Simulation summary

crystal	symmetry	system	expt.	method	remark	result
Ge2SiN4	Imma	Sb substituting for Ge (6-fold site), 1 in 8	-	PBE+D3	doubtful: it includes the strain energy of another functional's geometry	substitution energy 3.81 eV
NbMo2ReS8	Pm	sheet, 1 layer	-	PET-MAD-S 1.6+D3(BJ) (machine-learned potential)	-	E_form -0.94 eV per atom
W4Mo	R-3m	(0001) surface, 13.6 Å film	-	PBEsol	-	calculated VBM–CBM gap 0.00 eV
ordered Hg0.5Zn0.5Se	P3m1, no. 156	(11-20) surface, film thickness 6.3 Å	-	PBE+D3(BJ)	-	electron affinity (EA) 4.28 eV
ordered W0.5Mo0.5S1.5Se0.5	Cm, no. 8	two-dimensional (2D) nanosheet, 1L	-	PBE+D3(BJ)	-	direction-averaged hole mass mh (harmonic mean) 0.529 m_0
Cr3VO4Br4	-	two-dimensional (2D) nanosheet	-	PBE+rVV10L+U	doubtful: it includes the strain energy of another functional's geometry	enthalpy of mixing from the two-dimensional end members VOBr and CrOBr of the same structure type -31.99 meV atom⁻¹
ordered AlAs0.5Sb0.5	P3m1, no. 156	-	-	PET-OMat-S (machine-learned potential)	-	E_form -0.27 eV per atom
nickel trialuminide	C2/m, no. 12	(010) surface, film thickness 4.2 Å	-	PET-OMat-S (machine-learned potential)	-	E_surf 1.21 J/m2
SnHfSe2Te2	Pm, no. 6	two-dimensional (2D) nanosheet, number of layers: 2	-	PBE+D3(BJ)	doubtful	electronic DOS in a window of about ±0.2 eV centered on the Fermi energy 0.240 states/eV per atom
SnCu3	P63/mmc, no. 194	-	SnCu3 (ε): formation enthalpy = -30 kJ/mol, or -0.0777 eV/atom	PBEsol	-	E_form -0.04 eV per atom
SnSSe	P3m1, no. 156	two-dimensional (2D) nanosheet, 1L	-	PBE+D3(BJ)	doubtful	ionization potential 5.97 eV
HfSeS	Cm, no. 8	two-dimensional (2D) nanosheet, 1L	-	LDA	-	ionization potential 6.10 eV